Computed values

At the r2SCAN+rVV10 level, the etch step COF2(g) → COF (on 1 O) + F (on 1 Ge) (COF2 breaking its C-F bond) on bare (110) surface of rutile GeO2 (1.07 nm² cell) (remark: sensitive to the slab's thickness) shows a ΔZPE‡ (relative to the adsorbed state) of -0.05 eV, a zero-point energy correction to the TS energy with respect to the isolated reactants of 0.00 eV, a zero-point contribution to the adsorption energy of the reactant of 0.05 eV and a ZPE correction to the reaction energy (separated reactants → product) of 0.04 eV.
According to rev-vdW-DF2//PBE0-D3(BJ), the gas-phase reaction CH3CH2NCH2 → C2H4 + CH2NH (remark: not checked against measurements) has a reaction enthalpy at 298 K of 95.3 kJ/mol.
According to HSE06 on r2SCAN geometries, a Zn atom (bonded to 4 O; 3.38 Å from the defect) at an O vacancy (charge 0; the missing O was bonded to 1 In, 1 Ga and 2 Zn; nearest metals Zn at 1.8 Å, In at 1.9 Å, Zn at 1.9 Å, Ga at 2.5 Å and Zn at 3.4 Å) in amorphous In-Ga-Zn oxide (In:Ga:Zn = 1:1:2) (remark: such values missed their lab check; a learned potential made the glass) has a QCC C_Q for Zn-67 of -26.0 MHz.
At the HSE06 level, the Zr–vacancy complex (Zr_Ga–V_O) in beta-Ga2O3 (C2/m, #12) (on the Ga site with 6 O neighbours at a mean 2.00 Å and the O site with 3 Ga neighbours at a mean 1.87 Å, net spin 0 μB at charge +1 and 1 μB at charge 0) (remark: the pair isn't bound at some charges; such barriers missed their lab check, and real ones can be far lower) shows a classical electron capture barrier at charge +1 from the configuration coordinate diagram of 0.27 eV.
According to r2SCAN on r2SCAN+rVV10 geometries, a freestanding Hf0.5Zr0.5O2 membrane with (001) faces and 6 cation layers, derived from the monoclinic P21/c polymorph (Hf and Zr in alternate planes, 2×1 cell, bare, doped with 1 Ta for Hf and 1 N for O per 53 Å² cell, dopants in the outermost cation layer at the face with the lower vacuum level before doping) (remark: not checked against measurements) has a Ta solution energy with monoclinic TaON as source and monoclinic HfO2 as sink of -0.157 eV per Ta and a change in vacuum level difference upon doping (initially higher-E_vac face minus initially lower-E_vac face) of 0.38 eV.
At the PBEsol at r2SCAN's lattice level, Zr on La's site next to interstitial H in hexagonal La2O3 (P-3m1) (charge +2, C1 symmetry) (remark: the structure may be metastable in r2SCAN; further local modes may be missing) shows a hydrogen–oxygen bond distance in the defect center of 1.014 Å and a H···O distance from the defect H atom to the nearest acceptor it points toward of 1.614 Å.
At the HSE06 ΔSCF level, a C atom (bonded to 1 C at 1.67 Å and 3 Si at 1.93 to 1.94 Å; bonded to the added C; 5.1 Å into the 4H-SiC from the interface) at C on Si's site (charge 0; 3.7 Å into the 4H-SiC from the interface) in a stack of SiO2/4H-SiC(11-20) system with nitrogen incorporation (remark: atoms' shifts narrowly missed their lab check; one small model of the interface) shows a C 1s CLS vs. the mean BE inside defect-free 4H-SiC of 0.76 eV.
According to r2SCAN+rVV10, a gain peak (mostly the bend of OH bonded to Hf and Si) in the infrared difference spectrum (after less before, reacting groups only, field normal to the surface, 20 cm-1 line width) of the step O-HfCl3* + H2Se → O-HfCl2(SeH)* + HCl (earlier: HfCl4 binds at O-H and loses Cl as HCl) on α-cristobalite SiO2(101) with 4.9 single silanols per nm² (1.6 nm² cell) (remark: not checked against measurements; the product may have lower forms) has a gain in integrated IR intensity per cell, taken as that of one line of matching height of 78 km/mol.
According to r2SCAN+rVV10, a periodic (111) heterostructure of alternating CaTiO3 and CaHfO3 perovskite layers (3 and 1 cation planes in turn, stress-free, space group P21/c, pseudocubic axes a ≤ b ≤ c) (remark: this method missed its lab check) has an ω_soft (E ∥ a) of 130 1/cm, a soft-mode frequency ω_s in the b direction of 108 1/cm, an ω_soft (E ∥ c) of 108 1/cm, a soft-mode fraction of the ionic dielectric constant along a of 0.30, a soft-mode fraction of the ionic dielectric constant along b of 0.33 and a relative contribution of the soft mode to the lattice dielectric constant along c of 0.33.
At the rev-vdW-DF2//r2SCAN+rVV10 level, the reaction SiHCl* → SiH* + Cl* (decomposition of an adsorbed fragment; the group's Cl moves to a surface Ge atom that is three or more bonds from its site) bridging neighbouring atoms of two dimers in one row (Ge and Ge) on Ge monolayer on Si(001)-(2×1), bare except at the reaction site (2.36 nm² cell) (remark: not checked against measurements; the reference surface relaxed to a lower form) shows a reaction energy (ΔE_rxn) of 0.22 eV.
At the HSE06 on r2SCAN geometries level, an O atom (bonded to 4 Zn; 3.59 Å from the defect) at an O vacancy (charge 0; the missing O was bonded to 1 Ga and 3 Zn; nearest metals Zn at 1.2 Å, Ga at 1.9 Å, Zn at 2.3 Å, Zn at 2.6 Å and Zn at 3.6 Å) in amorphous indium gallium zinc oxide with an atomic ratio of In:Ga:Zn = 2:1:2 (remark: such values missed their lab check; a learned potential made the glass) shows a nuclear quadrupole coupling constant C_Q of ¹⁷O of -1.87 MHz.
According to r2SCAN+rVV10, the reaction O-Ti(NMe2)3* + O → O-Ti(NMe2)2(NMeCH2)* + OH (hydrogen abstraction by a radical; following O-H* + Ti(NMe2)4 → O-Ti(NMe2)3* + HNMe2; the grafted Ti is bonded to one O of the surface) on hydroxylated anatase TiO2(001) with 4.7 terminal OH/nm² (1.28 nm² cell) (remark: not checked against measurements; its electronic state is in doubt; the starting surface has a lower form) has a reaction energy ΔE, separated reactants → separated products of -1.50 eV.
According to PBEsol, the step along [1-10] on the (110) surface of Cu (Fm-3m) (unreconstructed, one layer high, from the vicinal (9 9 -1) surface with terraces 16.1 Å wide) (remark: the same calculation in r2SCAN+rVV10 missed its lab check; not converged with the slab's thickness or the k-mesh) has a formation energy per step-edge period of 7 meV and a formation energy per unit length of step edge of 2.9 meV/Å.
At the r2SCAN+rVV10 level, one Cs atom on a free-standing octahedral (1T) TiS2 monolayer missing one S atom from the upper face and a nearest S atom from the lower face (at the transition state for passing through) shows an energy required to deform the sheet of 3.36 eV.
At the HSE06 level, polar orthorhombic (Pca21) HfO2 with Se on 1.56% of the anion sites (stress-free, Hf32O63Se cell) shows a mean static dielectric constant at fixed strain of 21.7, an ε_aa(0) at fixed strain, a being the long axis of 19.2, a b-axis static k value at fixed strain of 23.4 and a clamped static relative permittivity along the polar axis c of 22.4.
At the ωB97M-V//ωB97X-D3(BJ) level, In(C2H5)2F + Zn(C2H5)2 → In(C2H5)3 + Zn(C2H5)F (gas-phase ligand exchange) (remark: not checked against measurements) shows an enthalpy of reaction at 298 K of 6.7 kJ/mol, a Gibbs free energy of reaction at 100 °C and 1 bar of 11.3 kJ/mol, a Gibbs free energy of reaction at 200 °C and 1 bar of 12.6 kJ/mol, a Gibbs free energy of reaction at 300 °C and 1 bar of 13.9 kJ/mol and a Gibbs free energy of reaction at 400 °C and 1 bar of 15.2 kJ/mol.
According to LAK on r2SCAN geometries, an O atom (bonded to 2 In and 2 Ga; 2.88 Å from the defect) at interstitial H (charge -1; as H on metal; nearest metals Ga at 1.6 Å, In at 2.0 Å, Ga at 2.7 Å, In at 2.7 Å and Ga at 3.3 Å) in amorphous oxide of In and Ga in the atomic ratio 1:1 (remark: such values missed their lab check; a learned potential made the glass; usually not the lowest form at this charge) has a nuclear quadrupole coupling constant C_Q of ¹⁷O of -2.43 MHz.
At the r²SCAN level, the Al–B complex (Al_Mg–B_Mg) in rock-salt MgO (charge +1, Cs symmetry, local vibrational mode: the 3rd highest of 3) shows a KE(defect B)/KE(mode) of 0.56, a fraction of the mode's kinetic energy on an O atom 1.55 Å from the defect's B (larger fraction of 2 such atoms) of 0.11, a modal KE fraction (O neighbour, 1.54 Å from defect B) of 0.04, a fractional contribution to the mode's kinetic energy from the smaller contributor of 2 oxygen atoms 1.55 Å from the defect's boron of 0.04, a fraction of the mode's kinetic energy on a Mg atom 2.54 Å from the defect's B atom of 0.02 and an angle of the mode eigenvector to a ⟨100⟩ axis at the defect's boron atom of 20 deg.
According to r2SCAN+rVV10, a ferroelectric o-phase (Pca21) ZrO2 (111) layer between two grounded Ru (0001) contacts (6 cation planes thick, hcp Ru strained to fit the film, abrupt single-domain model, polarization counted from cubic fluorite, with 1/2 H added for each outermost cation at its top interface, polarized away from the top interface, at the interface that the polarization points away from) (remark: not checked against measurements) has an areal number density of film H to electrode Ru contacts of 4.4 per nm², a closest H(film)···Ru(electrode) contact of 1.62 Å, an average contact length d_avg from hydrogen in the film to ruthenium in the electrode of 1.62 Å, an areal number density of film O to electrode Ru contacts of 8.8 per nm², a closest O(film)···Ru(electrode) contact of 1.99 Å and an average contact length d_avg from oxygen in the film to ruthenium in the electrode of 2.17 Å.
At the DD-PBE0 on HSE06 geometries level, Ag incorporated on the Al sublattice (Ag_Al) in 2H-AlN (charge +1, spin 3/2, about C3v symmetry, nucleus: Al with 4 N at 1.87 to 1.89 Å, 3.17 Å from the atom with the most spin, mean of 6 alike) (remark: the isotropic part lacks core polarization) shows an isotropic hyperfine parameter a for ²⁷Al of -5.50 MHz and a ²⁷Al dipolar hyperfine coupling b (A_∥ = a_iso + 2b) of 0.43 MHz.
According to G0W0@ωB97X-D3(BJ)//ωB97X-D3(BJ), gaseous SnH2(iPr) (name: dihydrido(isopropyl)tin) (remark: not checked against measurements) has a binding energy of occupied level 1, counted from the highest, with levels of like energy grouped of 7.9 eV, a binding energy of occupied level 2, counted from the highest, with levels of like energy grouped of 9.7 eV, a binding energy of occupied level 3, counted from the highest, with levels of like energy grouped of 10.1 eV, a binding energy of occupied level 4, counted from the highest, with levels of like energy grouped of 11.1 eV, a binding energy of occupied level 5, counted from the highest, with levels of like energy grouped of 11.4 eV and a binding energy of occupied level 6, counted from the highest, with levels of like energy grouped of 12.4 eV.
At the r2SCAN on r2SCAN+rVV10 geometries level, a C atom (in C4H12N2Sb; bonded to 3 H and N; one of 4 alike) of the adsorbed product of the step N-H* + Sb(NMe2)3 → N-Sb(NMe2)2* + HNMe2 on NH2- and NH-covered beta-phase Si3N4(0001) (6.0 and 6.0 per nm², respectively) (coverage 0.67 per nm²) (remark: the product may have lower forms; less sure, as electrons probably drifted into a level that the hole pulls down) shows a net Bader charge of the core-ionized carbon atom, core-hole charge included of -0.75 e and a Bader electrons gained by the adsorbate upon core-hole creation (overestimates the charge transfer) of 0.11.
At the LAK on r2SCAN+rVV10 geometries level, 2H-MoTe2 (P63/mmc) substitutionally doped with hafnium to 5.4×10²⁰ cm⁻³ (4.17% of the molybdenum sites) (bulk layered crystal, periodic array of neutral dopants, at the undoped r2SCAN+rVV10 lattice, site symmetry mm2, no spin-orbit coupling) (remark: not checked against measurements) shows a computed band gap E_g of the undoped host of 0.942 eV.
According to HSE06 ΔSCF on r2SCAN+rVV10 geometries, an N atom (bonded to 2 C and Si, and to Si of the surface) of intact adsorbed SiMe3(NMe2) on bare 4H-SiC(11-20) (coverage 0.93 per nm²) (remark: not checked against measurements; at best metastable, as a reacted form is lower) has an E_B(N 1s) − E_B(N 1s of N bonded to 2 C and one Si in SiMe3(NMe2) gas) of 1.75 eV.
According to r2SCAN on HSE06 geometries, Lu on Hf's site next to Si on Hf's site in monoclinic HfO2 (P21/c) (charge 0, spin 1/2, about C1 symmetry, nucleus: O with 3 Hf at 2.05 to 2.12 Å, 2.72 Å from the atom with the most spin) (remark: a lower, rearranged state exists) has a ¹⁷O quadrupolar coupling constant C_Q of -0.56 MHz and a spin-up minus spin-down electron count in the atom's Voronoi cell of 0.018 electrons.
At the r²SCAN level, Ca-Si co-doped wurtzite GaN with 16.7% Ca and 16.7% Si on the cation sites ((0001) film at 0% biaxial strain, one quasi-random Ga32Ca8Si8N48 cell) (remark: not checked against measurements) shows a stiffened longitudinal acoustic velocity along c of 7.53 km/s.
At the LAK on r2SCAN geometries level, an O atom (bonded to 4 In; 2.59 Å from the defect) at an O vacancy holding two H (charge 0; as two H on metals; the missing O was bonded to 4 In; nearest metals In at 2.1 Å, In at 2.2 Å, In at 2.4 Å, In at 2.9 Å and In at 3.9 Å) in amorphous In2O3 (a-In2O3) (remark: such values missed their lab check; a learned potential made the glass) shows a nuclear quadrupole coupling constant C_Q of ¹⁷O of 2.36 MHz.
At the harmonic transition-state theory on rev-vdW-DF2 level, N2H4(a) → NH2NH(a) + H(a) on Rh(111) precovered with 1.3 hexafluoroacetylacetonato ligands/nm² (1.57 nm² cell, hfac: hexafluoroacetylacetonate) (remark: this method missed its lab check on clean surfaces' barriers) shows a log10 of the forward rate constant in s⁻¹ at 200 °C of 3.9, a log10 of the forward rate constant in s⁻¹ at 300 °C of 5.6, a log10 of the forward rate constant in s⁻¹ at 400 °C of 6.7 and a log10 of the site-normalized backward rate constant in s⁻¹ at unit coverages, 300 °C of 3.3.
According to HSE06, the Hf–Li complex (Hf_In–Li_Zn) in monoclinic InGaZnO4 (P2/m, #10) (Ga and Zn ordered in rows, charge +1, spin 1/2, on the In site with 6 O at a mean 2.19 Å, about C1 symmetry, nucleus: Hf with 7 O at 2.05 to 2.36 Å, part of the defect, 4.34 Å from the atom with the most spin) (remark: the isotropic part lacks core polarization) has an isotropic component of the ¹⁷⁷Hf hyperfine tensor of -0.59 MHz and a ¹⁷⁷Hf anisotropic hyperfine parameter b (A∥ = a + 2b) of 0.13 MHz.
According to HSE06, an Al-for-Si substitution at a Si dangling bond with three N back-bonds near the interface of Si3N4 on polar GaN surfaces (1.0 Å into the amorphous Si3N4 from interface 2, the N face, (000-1), of GaN against Si3N4) (remark: one site in one model; shallow levels aren't counted) has a stable charge state for E_F from E_V to E_C in GaN of 0.00 e.
At the optB86b-vdW on r2SCAN geometries level, Re incorporated on the Al sublattice (Re_Al) in cubic AuAl2 (Fm-3m, #225) (rich limits set by the pure elements or spontaneous vacancies, ignoring other compounds) (remark: not checked against measurements; a moment differs between the k-meshes) shows a dissolution energy of Re from bulk Re (Au-rich) of 2.74 eV and a dissolution energy of Re from bulk Re (Al-rich) of 3.40 eV.
According to ωB97M-V/SMD//B3LYP-D4, the intermediate in the aqueous cleavage of the Si-O bond of Si(OH)3-OGe(OH)3 (a cluster model of SiGe's oxide) by HO2⁻ (keeping its O-O bond) (3 further explicit waters, etchant at 1 mol/L, associative path; at this point: adduct) has a Wiberg bond index (WBI) for the Si-O bond to the departing group of 0.65, an IAO atomic charge at the Si centre of 1.86 e and a leaving-oxygen IAO charge of -0.98 e.